We ran rev-vdW-DF2 on AlH(Me-amd) adsorbed on Al/Cu-terminated η2-CuAl(001) (axes b < c < a) (Me-amd: N,N'-dimethylacetamidinate) and found that its Al-C bond length within the adsorbate is 2.52 Å, its C-C bond length within the adsorbate is 1.52 Å and its Al-H bond length within the adsorbate is 1.60 Å.